1. LiSrAs [P4/nmm]: GGA-PBE density ρ 3.97 g/cm^3, cohesive energy of the solid 3.09 eV per atom